crystal & symmetry & method & remark & heat of formation [eV per atom] \\
\hline
Ni5Co2Fe & P2/m, no. 10 & PBEsol & - & 0.0 \\
PdZr2Sb3 & P-4m2, no. 115 & r2SCAN+SOC & - & -0.7 \\
GaSrSi & I41md, no. 109 & HSE06 & doubtful: it includes the strain energy of another functional's geometry & -0.4 \\
MgGaAlSe2STe & P1 & PBEsol & - & -0.8 \\
ordered Mg0.5Zn0.5GeAs2 & I-4, no. 82 & WC & - & -0.2 \\
Ca2CdNi2 & Immm & PET-OMat-S (machine-learned potential) & - & -0.2 \\
Cu2PbSrO2S2 & P3m1, no. 156 & mBEEF & doubtful: it includes the strain energy of another functional's geometry & -1.1 \\
ordered Mg0.4Cd0.6Se0.4S0.6 & Cm, no. 8 & SCAN+rVV10 & doubtful: it includes the strain energy of another functional's geometry & -1.1 \\